La2Te2S [Ibam] by r²SCAN+rVV10 => Te 5p-band center vs. VBM (occupied states) -1.82 eV, S 3p PDOS per atom integrated over occupied states 4.6, S 3p-band center vs. VBM (occupied states) -2.61 eV
Tl₂CdBr₄ [Pbam, orthorhombic] by r²SCAN+rVV10 => Br 4p-band center vs. VBM (occupied states) -1.74 eV